cubic O3Y2 (Ia-3, cubic), diffusion of interstitial Zr, bixbyite, doubly positive by HSE (remark: If the spin changes on the way, to 2 unpaired electrons, the barrier in r2SCAN could be as low as 2.01 eV; If the spin changes on the way, to 2 unpaired electrons, the barrier in HSE06 could be as low as 1.94 eV) -> migration barrier (in all three dimensions) 2.05 eV
triclinic As2Se3 (P-1, triclinic), F dopant on a Se site, Wyckoff 2i, at 0.32 0.78 0.89 in direct coordinates by r²SCAN+rVV10 with HSE06 band edges -> emission width at 300 K (hole capture at charge 0) 0.36 eV